HSE06 with spin-orbit coupling run on Ba3Bi2TeO9 in P-3c1, No. 165, at the r2SCAN geometry finished: calculated lowest direct bandgap = 2.38 eV